| compound | case | method | remark | result |
|---|---|---|---|---|
| two-atom system of uncharged Sn and La in free space | lowest electronic state found, classical scattering, repulsive part of the potential, La projectile on a stationary Sn target, lab-frame energy | scalar-relativistic r2SCAN | not checked against measurements | stopping cross section due to elastic nuclear collisions at 217 eV 653 eV Å²; stopping cross section due to elastic nuclear collisions at 651 eV 1220 eV Å²; stopping cross section due to elastic nuclear collisions at 2170 eV 2270 eV Å²; stopping cross section due to elastic nuclear collisions at 6510 eV 3650 eV Å² |
| two-atom system of uncharged B and Na in free space | lowest electronic state found, classical scattering, repulsive part of the potential, Na projectile on a stationary B target, lab-frame energy | scalar-relativistic r2SCAN | not checked against measurements | stopping cross section due to elastic nuclear collisions at 313 eV 194 eV Å²; stopping cross section due to elastic nuclear collisions at 938 eV 294 eV Å²; stopping cross section due to elastic nuclear collisions at 3127 eV 371 eV Å²; stopping cross section due to elastic nuclear collisions at 9380 eV 358 eV Å² |
| an isolated pair of neutral Si and Pb atoms | lowest electronic state found, classical scattering by the repulsive part of the potential, Si striking Pb at rest, by laboratory energy | scalar-relativistic r2SCAN | not checked against measurements | stopping cross section due to elastic nuclear collisions at 114 eV 101 eV Å²; stopping cross section due to elastic nuclear collisions at 341 eV 187 eV Å²; stopping cross section due to elastic nuclear collisions at 1136 eV 333 eV Å²; stopping cross section due to elastic nuclear collisions at 3407 eV 500 eV Å² |
| two-atom system of uncharged O and Y in free space | lowest electronic state found, classical scattering, repulsive part of the potential, O projectile on a stationary Y target, lab-frame energy | scalar-relativistic r2SCAN | not checked against measurements | stopping cross section due to elastic nuclear collisions at 118 eV 78.6 eV Å²; stopping cross section due to elastic nuclear collisions at 354 eV 146 eV Å²; stopping cross section due to elastic nuclear collisions at 1180 eV 238 eV Å²; stopping cross section due to elastic nuclear collisions at 3540 eV 317 eV Å² |
| an isolated pair of neutral Cs and W atoms | lowest electronic state found, classical scattering by the repulsive part of the potential, Cs striking W at rest, by laboratory energy | scalar-relativistic r2SCAN | not checked against measurements | stopping cross section due to elastic nuclear collisions at 172 eV 496 eV Å²; stopping cross section due to elastic nuclear collisions at 517 eV 959 eV Å²; stopping cross section due to elastic nuclear collisions at 1723 eV 1820 eV Å²; stopping cross section due to elastic nuclear collisions at 5169 eV 3070 eV Å² |
| two-atom system of uncharged Ru and Pd in free space | lowest electronic state found, classical scattering, repulsive part of the potential, Pd projectile on a stationary Ru target, lab-frame energy | scalar-relativistic r2SCAN | not checked against measurements | stopping cross section due to elastic nuclear collisions at 205 eV 476 eV Å²; stopping cross section due to elastic nuclear collisions at 616 eV 942 eV Å²; stopping cross section due to elastic nuclear collisions at 2053 eV 1850 eV Å²; stopping cross section due to elastic nuclear collisions at 6159 eV 3060 eV Å² |
| an isolated pair of neutral Cl and Te atoms | lowest electronic state found, classical scattering by the repulsive part of the potential, Cl striking Te at rest, by laboratory energy | scalar-relativistic r2SCAN | not checked against measurements | stopping cross section due to elastic nuclear collisions at 128 eV 200 eV Å²; stopping cross section due to elastic nuclear collisions at 383 eV 356 eV Å²; stopping cross section due to elastic nuclear collisions at 1278 eV 602 eV Å²; stopping cross section due to elastic nuclear collisions at 3833 eV 870 eV Å² |